Computed values

At the DFT-r2SCAN level, Ge at the As position (Ge_As) (next to 1 Al and 3 Ga) in GaAl5As3Sb3 [P3m1, No. 156] (1 out of 12) shows a ΔE_sub of 1.34 eV.

According to DFT-r2SCAN, Cd at the Al position (Cd_Al) in InAlSb2 [R3m, No. 160] (1 out of 7) has a ΔE_sub of 0.62 eV.

According to r²SCAN+rVV10+SOC, Si substituting for Se (site 2 of 2) in NbSe2 [P63/mmc] (1 in 32) (remark: doubtful) has a ΔE_sub of 2.63 eV.

According to PET-OMat-S (machine-learned potential), Bi at the P position (Bi_P) in BeGePAs [I212121, No. 24] (1 out of 16) has a ΔE_sub of 1.61 eV.

According to WC, Cl at the S position (Cl_S) (3-fold site) in Cs2PbZn2S4 [C2/m, No. 12] (1 out of 12) (remark: doubtful: it includes the strain energy of another functional's geometry) has a ΔE_sub of 0.71 eV.

At the DFT-r2SCAN level, Se at the B position (Se_B) in YNi3AuB [P-31m, No. 162] (1 out of 6) shows a ΔE_sub of 1.65 eV.

According to DFT-PBEsol, Co at the Pd position (Co_Pd) (4-fold site) in Y2Pd3RhGe4 [C222, No. 21] (1 out of 9) (remark: doubtful: it relaxed to a cell whose proportions differ from the given one's by over 8%) has a ΔE_sub of 0.42 eV.

According to HSE06+D3(BJ), Sb substituting for Se in P2Se [P21/m] (1 in 8) (remark: doubtful: it includes the strain energy of another functional's geometry) has a ΔE_sub of 0.96 eV.

According to MACE-MPA-0 (machine-learned potential), Fe at the Cu position (Fe_Cu) in NiCu2Sn4 [R-3m, No. 166] (1 out of 8) has a ΔE_sub of 0.35 eV.

At the DFT-HSE06 level, Co substituting for Ni in IrNi3Si4 [R3] (1 in 12) (remark: doubtful: it includes the strain energy of another functional's geometry) shows a ΔE_sub of 0.08 eV.

According to N12, Ge at the vanadium position (Ge_V) in magnesium orthovanadate [Cmce, No. 64] (1 out of 4) has a ΔE_sub of 4.08 eV.

According to PET-OMat-S (machine-learned potential), Mn substituting for Sc (site 3 of 5) in Sc12GaAl3 [P4/mmm] (1 in 24) has a ΔE_sub of 0.52 eV.

According to DFT-r2SCAN, Ag at the Rh position (Ag_Rh) in Y2RhSi2 [C2/m, No. 12] (1 out of 6) has a ΔE_sub of 1.86 eV.

According to DFT-r2SCAN, Al at the Ge position (Al_Ge) in Hf3GeCN [P-3m1, No. 164] (1 out of 6) has a ΔE_sub of 0.18 eV.

At the DFT-r2SCAN level, Mg at the Zn position (Mg_Zn) (site 3 of 3) in Sr2Pd4Zn5 [Fmmm, No. 69] (1 out of 15) shows a ΔE_sub of 0.33 eV.

At the SevenNet-l3i5 (machine-learned potential) level, Si at the S position (Si_S) in 2H-niobium disulfide [P63/mmc, No. 194] (1 out of 16) (remark: doubtful: it includes the strain energy of another functional's geometry) shows a ΔE_sub of 2.03 eV.

According to DFT-r2SCAN, Mn at the Ru position (Mn_Ru) in C54 RuAl2 (1 out of 16) has a ΔE_sub of 2.32 eV.

According to DFT-r2SCAN, Sc at the Ti position (Sc_Ti) (11-fold site) in TiMnGe [Ima2, No. 46] (1 out of 12) (remark: doubtful) has a ΔE_sub of -0.14 eV.

At the MACE-MPA-0 (machine-learned potential) level, W at the Ta position (W_Ta) in Ta2GaC MAX phase (1 out of 16) shows a ΔE_sub of 1.02 eV.

At the DFT-HSE06 level, Zn at the Al position (Zn_Al) in Ga5AlAs5Sb [Pm, No. 6] (1 out of 4) shows a ΔE_sub of 1.03 eV.

At the DFT-r2SCAN level, Y at the Sc position (Y_Sc) in ScBiO4 [Cmmm, No. 65] (1 out of 4) shows a ΔE_sub of 0.06 eV.

At the DFT (LDA) level, Al at the Zn position (Al_Zn) in BeZn3S4 [P-43m, No. 215] (1 out of 12) (remark: doubtful: it includes the strain energy of another functional's geometry) shows a ΔE_sub of 1.31 eV.

At the DFT-r2SCAN level, B at the C position (B_C) in V4C2PS [P-6m2, No. 187] (1 out of 8) shows a ΔE_sub of 0.12 eV.

According to DFT-r2SCAN, Tl substituting for Al (site 2 of 2) in La5InAl4 [P4/mmm] (1 in 16) has a ΔE_sub of -0.22 eV.

According to DFT-r2SCAN, Ge at the In position (Ge_In) in Y4InSnC2 [P-6m2, No. 187] (1 out of 4) (remark: doubtful) has a ΔE_sub of -0.34 eV.

At the DFT-r2SCAN level, Ag substituting for Pt in MgPt2In [P4/mmm] (1 in 16) shows a ΔE_sub of 1.47 eV.

At the MACE-MPA-0 (machine-learned potential) level, Se at the I position (Se_I) (5-fold site) in cesium calcium iodide [Cmcm, No. 63] (1 out of 18) shows a ΔE_sub of 1.08 eV.

According to DFT (LDA), Ni substituting for Sn in pyrite-type SnO2 [Pa-3] (1 in 16) (remark: doubtful: it includes the strain energy of another functional's geometry) has a ΔE_sub of 4.04 eV.

According to DFT-r2SCAN, O substituting for N (6-fold site) in Ca3Ta3WN8 [R-3m] (1 in 16) has a ΔE_sub of -1.86 eV.

At the DFT-HSE06 level, Ga at the Al position (Ga_Al) (site 9 of 9) in PtAgCuAl9 [P4mm, No. 99] (1 out of 36) shows a ΔE_sub of 0.06 eV.

According to DFT-r2SCAN, Ag substituting for Sn in fluorite-type PtSn2 [Fm-3m] (1 in 16) (remark: doubtful) has a ΔE_sub of 0.15 eV.

At the DFT (LDA) level, Y at the In position (Y_In) in B1 indium phosphide (1 out of 16) (remark: doubtful: it includes the strain energy of another functional's geometry) shows a ΔE_sub of -2.64 eV.